Calculated properties

formula & space group & case & method & remark & result \\
\hline
interstitial N at the asymmetric 70° grain boundary (10 -6 -4 1)/(8 -6 -2 -9) in hcp Ru & - & site ranked 16 of 130 from the most stable by a learned potential, 0.99 solute atoms per nm² & DFT (r2SCAN) & not checked against measurements & segregation energy from its most stable site in bulk Ru (negative if bound) -1.55 eV \\
(2×1) phase of H-covered Si(001) & - & band of the wag of GeH2 bonded to two Si (mixed with the twist of GeH2 bonded to two Si; one mode per cell) at the reacting site before the step H* + H* → H2(g) (with one atom from each of two neighbouring top atoms that aren't dimerised (SiH-H and GeH-H); each site atom also has an outer H), cell area 2.4 nm² & rev-vdW-DF2 & not checked against measurements & infrared intensity (per cell, field normal to the surface) 0.0 km/mol \\
NiSi & No. 62 & Si self-interstitial (Si$_\text{i}$) & DFT (PBEsol) & the same calculation in r2SCAN missed its lab check on diffusion in compounds; its lowest form is Si on Ni's site plus Ni interstitial & migration barrier (along c) 1.12 eV; activation energy of diffusion, formation plus migration (along c, stoichiometric crystal at 300 °C) 4.00 eV; migration barrier counted from the lowest metastable state on its path (along c) 0.38 eV \\
α-cristobalite SiO2(101) with 4.9 single silanols per nm² & - & etch step (*O)2(*S)SiF + HF(g) → (*O)2SiF2 + *SH (HF breaking the Si-S back bond; S in place of one of the site's O neighbours), 1.63 nm² cell & transition-state theory on RPBE//r2SCAN+rVV10 & r2SCAN+rVV10 missed its lab check on barriers; a higher saddle may lie on the way & log10 of the rate of crossing the barrier in s⁻¹ (from the gas at 1 Torr, per free site, 250 °C) -9.9; log10 of the rate of crossing the barrier in s⁻¹ (from the gas at 1 Torr, per free site, 600 °C) -4.9; log10 of the rate constant of crossing the barrier in s⁻¹ (from the adsorbed state, 25 °C) -15.3; log10 of the rate constant of crossing the barrier in s⁻¹ (from the adsorbed state, 250 °C) -3.3; log10 of the rate constant of crossing the barrier in s⁻¹ (from the adsorbed state, 600 °C) 3.1 \\
low-density a-InGaZnO$_4$ (ρ = 4.75 g/cm³) & - & O atom (bonded to 3 Ga; 3.49 Å from the defect) at interstitial H (charge +1; as a hydroxyl; nearest metals Ga at 2.5 Å, In at 2.8 Å, In at 2.9 Å, In at 3.0 Å and In at 3.0 Å) & DFT (r2SCAN) & such values missed their lab check; a learned potential made the glass; includes a lasting rearrangement of the glass & quadrupole coupling C_Q of ¹⁷O 4.41 MHz; field-gradient asymmetry η 0.10 \\
neutral S atom interacting with a neutral Kr atom in vacuum & - & lowest state found, referenced to the free atoms & scalar-relativistic MP2 & not checked against measurements & interaction energy (2.6 Å apart) 0.580 eV; interaction energy (2.8 Å apart) 0.281 eV; interaction energy (3 Å apart) 0.125 eV; interaction energy (3.25 Å apart) 0.033 eV \\
amorphous mixed oxide of indium, gallium and zinc in the atomic proportions 3:2:1 & - & In atom (bonded to 6 O at 2.11 to 2.39 Å), quenched structure 1, no defects & LAK on r2SCAN geometries & such values missed their lab check, which had only other elements; a learned potential made the glass & quadrupole coupling C_Q of ¹¹⁵In 165 MHz \\
rock-salt MgO & - & O-site P (P$_\text{O}$), μ$_{tot}$(q = +1) = 2 μB, μ$_{tot}$(q = 0) = 1 μB & hybrid DFT (HSE06) & - & mass-weighted displacement ΔQ between the charge states (+1/0) 1.49 amu^½ Å; largest displacement of an atom between the charge states (+1/0) 0.12 Å \\